Computed values

| crystal | system | functional | remark | result |
|---|---|---|---|---|
| amorphous In-Ga oxide (In:Ga = 1:1) | O atom (neighbours Ga at 1.84 Å (which has 4 O), Ga at 1.88 Å (5 O), In at 2.24 Å (5 O); 3.86 Å from the defect) at an O vacancy (charge +2; the missing O was bonded to 2 In and 1 Ga; nearest metals In at 2.1 Å, In at 2.7 Å, Ga at 3.0 Å, Ga at 3.1 Å and Ga at 3.2 Å), 1 eV broadening, energy scale calibrated to ZnO's measured peak | r²SCAN with half a core hole | such values missed their lab check; a learned potential made the glass; includes a lasting rearrangement of the glass | O K-edge absorption onset at a cross section of 0.25 Mb 532.16 eV; O K-edge XAS intensity-weighted average energy (IWAE, 528–548 eV) 539.16 eV; oxygen K-edge absorption peak energy (1st of 2 peaks) 534.8 eV; energy of the 2nd of 2 peaks in the O K-edge XANES 539.8 eV |
| Si(111) with one H on each top Si atom | etch step I2(g) → I (on its neighbour I) + I (on the site's own Ge), with the surface's Ge-I parted, which frees I2 (the first reaction of I2 near the Ge-Si back bond of (*Si)GeI3), in-plane supercell area: 1.15 nm2 | rev-vdW-DF2//r²SCAN+rVV10 | r2SCAN+rVV10 missed its lab check on barriers; another bond may react more easily | intrinsic activation energy (relative to the adsorbed reactant) 0.86 eV; apparent activation barrier relative to the separated reactants 0.28 eV; E$_{a}$,rev 0.84 eV; overall energy barrier (largest energy rise from any state to any later state) 0.86 eV |
| wurtzite Al$_{0.67}$Sc$_{0.33}$N doped with 16.7% La on the cation sites | (0001) monodomain film, in-plane biaxial strain 0%, a single quasi-random Al$_{24}$Sc$_{16}$La$_{8}$N$_{48}$ configuration | r2SCAN | not checked against measurements | stress-form piezoelectric constant (e33) 2.02 C m⁻²; stress-form piezoelectric constant (e31) -0.70 C m⁻²; stress-form piezoelectric constant (e15) -0.48 C m⁻²; substrate-clamped piezoelectric coefficient (e$_{31}$,f) -1.85 C m⁻² |
| In in place of one Co atom in the top plane of the ferromagnetic Co(0001) surface | optimized geometry has In off its nominal site | r²SCAN+rVV10 on rescaled rev-vdW-DF2 geometries | the same calculation in rev-vdW-DF2 missed its lab check on pure metals | In_Co defect formation energy with chemical potentials from gas-phase InH$_{3}$ minus 3/2 H$_{2}$ for In and the ferromagnetic elemental solid for Co -2.87 eV; impurity segregation energy, E(this site) − E(same site type 4.0 Å deep) -2.11 eV |